First-principles data

1. N$_{2}$ molecule at an interstitial site in amorphous InGaZnO with an In:Ga:Zn ratio of 2:1:1: DD-PBE0 (remark: a learned potential made the glass; not checked against measurements; a lower hop is often missed; one hop doesn't show how mobile it is) standard deviation across sites next to voids of the minimum single-jump diffusion barrier of N$_{2}$ (q = 0) 1.27 eV
2. an interstitial N2 molecule in amorphous In-Ga oxide (In:Ga = 1:2): HSE (remark: a learned potential made the glass; not checked against measurements; a lower hop is often missed; one hop doesn't show how mobile it is) standard deviation across sites next to voids of the minimum single-jump diffusion barrier of N$_{2}$ (q = 0) 0.71 eV
3. an interstitial O2 molecule in amorphous InGaZnO4 (cooled at 270 K/ps): HSE06 (relaxed in HSE06) (remark: a learned potential made the glass; not checked against measurements; it may sooner change its charge at most sites; a lower hop is often missed; one hop doesn't show how mobile it is) standard deviation across sites next to voids of the minimum single-jump diffusion barrier of O$_{2}$ (q = 0) 1.49 eV